With AM05, we obtain for substitutional molybdenum on the hafnium site (Mo_Hf) (3-fold site) in Co2Hf5Sb [Fmmm] (1 in 20) a mean density of states in a window of roughly ±0.4 eV centred on EF of 0.987 states/eV per atom.
With DFT (PBEsol), we obtain for ZrPd6Si4 [P-6m2] a mean density of states in a window of roughly ±0.4 eV centred on EF of 0.402 states/eV per atom.
With DFT (PBEsol), we obtain for substitutional nickel on the aluminum site (Ni_Al) in AlGaPdRu [F-43m] (12.5% Ni) a mean density of states in a window of roughly ±0.4 eV centred on EF of 0.415 states/eV per atom.
With r2SCAN meta-GGA, we obtain for substitutional gadolinium on the lanthanum site (Gd_La) in Ni9La2Si [Cmmm] (1 in 6) a mean density of states in a window of roughly ±0.4 eV centred on EF of 0.783 states/eV per atom, a spin polarization near the Fermi level of -24.66 %, a net spin magnetisation per cell of 11.19 μB and a largest on-site spin moment of 7.019 μB.
With r2SCAN+SOC, we obtain for TaNb2WSe8 [Pmm2] a mean density of states in a window of roughly ±0.4 eV centred on EF of 0.522 states/eV per atom.
Calculations on substitutional indium on the antimony site (In_Sb) in Cu3SbSe4 [I-42m] (1 in 4) with HSEsol yield a mean density of states in a window of roughly ±0.4 eV centred on EF of 0.241 states/eV per atom.
With DFT-LDA, we obtain for SnCu4Y2Ge3 [C222] a mean density of states in a window of roughly ±0.4 eV centred on EF of 0.324 states/eV per atom.
With DFT (PBEsol), we obtain for substitutional tellurium on the arsenic site (Te_As) in In4N2AsSb [Pmm2] (1 in 4) a mean density of states in a window of roughly ±0.4 eV centred on EF of 0.267 states/eV per atom.
Calculations on RuMn4Nb5 [P4/mmm] with r2SCAN+rVV10 yield a mean density of states in a window of roughly ±0.4 eV centred on EF of 0.491 states/eV per atom.
With r2SCAN+D3(BJ), we obtain for a neutral S interstitial in Sn4S5Te3 [P3m1] (36-atom cell) a mean density of states in a window of roughly ±0.4 eV centred on EF of 0.213 states/eV per atom.
With BLYP, we obtain for RhPt2Pd8 [C2/m] a mean density of states in a window of roughly ±0.4 eV centred on EF of 1.683 states/eV per atom.
Calculations on a neutral Zr interstitial in Zr3Pd4Sb4 [P1] (33-atom cell) with r2SCAN meta-GGA yield a mean density of states in a window of roughly ±0.4 eV centred on EF of 0.416 states/eV per atom.
With AM05, we obtain for substitutional gold on the palladium site (Au_Pd) in InPd2Pt [P4/mmm] (25% Au) a mean density of states in a window of roughly ±0.4 eV centred on EF of 0.563 states/eV per atom.
With HSE06 hybrid DFT, we obtain for GaZr2N [P6_3/mmc] a mean density of states in a window of roughly ±0.4 eV centred on EF of 0.295 states/eV per atom.
Calculations on substitutional silver on the copper site (Ag_Cu) in AlCuPtRh [F-43m] (1 in 8) with rev-vdW-DF2 yield a mean density of states in a window of roughly ±0.4 eV centred on EF of 0.422 states/eV per atom.
Calculations on GaNbTiC [P6_3mc] with HSE06 hybrid DFT yield a mean density of states in a window of roughly ±0.4 eV centred on EF of 0.252 states/eV per atom.
Calculations on the neutral titanium vacancy (V_Ti) (8-fold site) in Ti2Ge [P4/nmm] (24-atom cell) with TM yield a mean density of states in a window of roughly ±0.4 eV centred on EF of 0.916 states/eV per atom.
Calculations on the neutral gold vacancy (V_Au) (11-fold site) in In2AuNi2 [P3m1] (30-atom cell) with v2-sregTM yield a mean density of states in a window of roughly ±0.4 eV centred on EF of 0.613 states/eV per atom.
With BEEF-vdW, we obtain for substitutional tin on the rhodium site (Sn_Rh) in CsCl-type InRh [Pm-3m] (1 in 16) a mean density of states in a window of roughly ±0.4 eV centred on EF of 0.523 states/eV per atom.
With r2SCAN+D3(BJ), we obtain for substitutional tungsten on the molybdenum site (W_Mo) in MoSnO4 [I4_1md] (1 in 4) (remark: not the ground state; doubtful: the average over energy may be far from the value at the Fermi level itself, and can even change the other way) a mean density of states in a window of roughly ±0.4 eV centred on EF of 0.124 states/eV per atom.
With HSE06 hybrid DFT, we obtain for substitutional iridium on the platinum site (Ir_Pt) in L10 MnPt (1 in 16) (remark: doubtful: the run may have ended in a false, metastable or unconverged electronic or spin state) a mean density of states in a window of roughly ±0.4 eV centred on EF of 0.266 states/eV per atom and a largest on-site spin moment of 4.404 μB.
With optB88-vdW, we obtain for the neutral titanium vacancy (V_Ti) (next to 8 Al, 1 Ta and 3 Ti) in Al6TaTi5 [Cmmm] (36-atom cell) a mean density of states in a window of roughly ±0.4 eV centred on EF of 0.815 states/eV per atom.
Calculations on substitutional cobalt on the iron site (Co_Fe) in FeMn3Y2Si4 [P-4m2] (1 in 4) with N12 yield a mean density of states in a window of roughly ±0.4 eV centred on EF of 0.668 states/eV per atom, a spin polarization near the Fermi level of -13.46 % and a largest on-site spin moment of 2.062 μB.
Calculations on BiSc2Ba3O9 [P-3m1] with r2SCAN+SOC yield a mean density of states in a window of roughly ±0.4 eV centred on EF of 0.596 states/eV per atom.